α-cristobalite SiO2(101) with 4.9 single silanols per nm², band of the O-H stretch of weakly hydrogen-bonded OH bonded to Si (the higher in wavenumber of 2 such; 2 modes per cell) at the reacting site before the step O-H* + Hf(NEtMe)4 → O-Hf(NEtMe)3* + HNEtMe, 1.6 nm² cell by r²SCAN+rVV10 → average length of the bonds undergoing the stretching vibration 0.964 Å, k∥ (Cartesian, interatomic, along the bond) 48.9 eV/Å², hydrogen-bonded H···O separation 2.55 Å
hydroxylated monoclinic HfO2(-111), with 2.3 terminal OH and 2.3 bridging OH per nm², band of the antisymmetric Si-Cl stretch of Cl bonded to Si (2 modes per cell) at the reacting site after the step O-H* + Si2Cl6 → O-Si(SiCl3)Cl2* + HCl (SiCl3 = trichlorosilyl), 1.3 nm² cell by DFT-PBEsol (remark: the product may have lower forms) → average length of the bonds undergoing the stretching vibration 2.056 Å
surface-hydroxylated α-Al2O3(0001) with bridge-bonded OH at an areal density of 15.3 nm⁻², band of the Al-O stretch of O bonded to two Al and Hf (mixed with the Hf-O stretch of O bonded to two Al and Hf; one mode per cell) at the reacting site before the step O-H* + O-Hf(OH)3* → (O)2Hf(OH)2* + H2O (earlier: HfCl4 binds at O-H and loses Cl as HCl, then H2O replaces the grafted group's Cl with OH, releasing HCl (three times)), 1.4 nm² supercell by r²SCAN+rVV10 → average length of the bonds undergoing the stretching vibration 1.801 Å, k∥ (Cartesian, interatomic, along the bond) 10.0 eV/Å², weight of the assigned motion in the band 50 %
bare molybdenum (110) substrate, band of the antisymmetric Mo-B stretch of B bonded to four Mo (mixed with the antisymmetric stretch of H bonded to B and Mo; one mode per cell) at the reacting site after the step BH3 → BH2* + H*, 1.1 nm² supercell by rev-vdW-DF2 (remark: the product may have lower forms) → average length of the bonds undergoing the stretching vibration 2.156 Å
bare Ru(0001), band of the C-O stretch of CO bonded to Ru (one mode per cell) at the reacting site after the step Ni(CO)4 → Ni(CO)3* + CO*, 1.0 nm² cell by rev-vdW-DF2 (remark: the product may have lower forms) → average length of the bonds undergoing the stretching vibration 1.160 Å
a-InGaZnO4 with 6.9 surface OH sites per nm², band of the Si-Cl stretch of Cl bonded to Si (mixed with the Si-Si stretch of Si bonded to three Cl and Si; the higher in wavenumber of 2 such; one mode per cell) at the reacting site after the step O-H* + O-Si(SiCl3)Cl2* → (O)2Si(SiCl3)Cl* + HCl (earlier: Si2Cl6 binds at O-H and loses Cl as HCl; SiCl3 = trichlorosilyl), 1.2 nm² supercell by rev-vdW-DF2 (remark: one small patch, and a learned potential made the glass; the product may have lower forms) → average length of the bonds undergoing the stretching vibration 2.057 Å
β-Si3N4(0001) with 6.0 NH2/nm² and 6.0 NH/nm², band of the symmetric N-H stretch of weakly hydrogen-bonded NH2 bonded to Si (5 modes per cell) at the reacting site before the step Ru(dmbd)(CO)3 → Ru(dmbd)(CO)2* + CO (dmbd = 2,3-dimethylbutadiene), 1.5 nm² supercell by r²SCAN+rVV10 → average length of the bonds undergoing the stretching vibration 1.011 Å, k∥ (Cartesian, interatomic, along the bond) 41.8 eV/Å², hydrogen-bonded H···N separation 2.24 Å
Ge(100)-(2×1), with one H on each dimer atom, band of the antisymmetric Hf-N stretch of N bonded to two C and Hf (mixed with the rock of CH3 bonded to N; symmetric N-C stretch of CH3 bonded to N; 2 modes per cell) at the reacting site after the step Ge-H* + Hf(NMe2)4 → Ge-Hf(NMe2)3* + HNMe2, 1.3 nm² cell by rev-vdW-DF2 (remark: the product may have lower forms) → average length of the bonds undergoing the stretching vibration 2.013 Å
2×1-reconstructed (100) face of silicon with each row consisting of identically oriented OH–Si–Si–H dimers, band of the antisymmetric Mo-O stretch of O bonded to Mo and Si (mixed with the Si-O stretch of O bonded to Mo and Si; one mode per cell) at the reacting site after the step O-H* + O-MoO2Cl* → (O)2MoO2* + HCl (earlier: MoO2Cl2 binds at O-H and loses Cl as HCl), 1.2 nm² supercell by DFT-PBEsol (remark: the product may have lower forms) → average length of the bonds undergoing the stretching vibration 1.884 Å
OH/H-terminated AlN(10-10) (one OH on each surface Al, one H on each surface N), band of the N-H stretch of weakly hydrogen-bonded NH bonded to three Al (one mode per cell) at the reacting site before the step O-H* + HfCl4 → O-HfCl3* + HCl, 0.9 nm² supercell by rev-vdW-DF2 → average length of the bonds undergoing the stretching vibration 1.038 Å
bare Al(111), band of the C-O stretch of CO bonded to Mo (the higher in wavenumber of 2 such; one mode per cell) at the reacting site after the step Mo(CO)6 → Mo(CO)5* + CO*, 1.1 nm² cell by rev-vdW-DF2 (remark: the product may have lower forms) → average length of the bonds undergoing the stretching vibration 1.157 Å
bare Ta(110), band of the C-H stretch of CH bonded to two C and Ta (one mode per cell) at the reacting site after the step RuCp2 → Ru(C5H5)* + C5H5*, 1.2 nm² cell by DFT-PBEsol (remark: the product may have lower forms) → average length of the bonds undergoing the stretching vibration 1.091 Å
bare rhodium (111) substrate, band of the antisymmetric Rh-C stretch of C bonded to O and three Rh (mixed with the skeletal bend at C bonded to O and three Rh; one mode per cell) at the reacting site after the step Ni(CO)4 → Ni(CO)3* + CO*, 1.0 nm² supercell by rev-vdW-DF2 (remark: the product may have lower forms) → average length of the bonds undergoing the stretching vibration 2.076 Å